TiWMo2Si8 in #123 | r2SCAN meta-GGA | lattice constant a: 3.196 Å | unit-cell edge length c: 15.87 Å
CaCu7O12 in #204 | HISS | D(E) averaged from about 0.4 eV below to about 0.4 eV above E_F: 0.208 states/eV per atom